First-principles data

According to r²SCAN+D3, (C2HN3Cl2)(Cl2) [P-1] has a ρ of 2.00 g/cm³.
At the r²SCAN+rVV10 level, PdCl2 [Imma] shows a ΔH_f of -0.63 eV/atom. When PdCl2 (phase not stated) is measured, the formation enthalpy is -171.5 kJ/mol (298 K).
According to r²SCAN+U, FeCoF6 [P21/c] has a ΔH_f of -2.38 eV/atom.
At the DFT-r2SCAN level, K4NiO4 [P42/nmc] shows a ΔH_f of -1.28 eV/atom.
According to r²SCAN+rVV10, Cd2Cs3F7 [P21/m] has a computed E_g of 4.87 eV.
According to DFT-r2SCAN, CsAg2TaTe4 [P2] has a ρ of 5.32 g/cm³ and a cohesive energy of the solid of 3.48 eV/atom.
According to DFT-PBE, Gd2RhPd3Sn2 [Pn-3m] has a max. atomic moment of 6.96 μ_B, a saturation magnetic polarisation J_s of 0.00 T, an abs((N_↑ − N_↓)/(N_↑ + N_↓)) at E_F of 0.0 % and an energy change from FM to the most stable non-FM ordering of -3 meV per magnetic atom.
According to r²SCANh, Lu3Ta2O9(OH) [Cc] has a net spin moment of 0.00 Bohr magnetons per atom.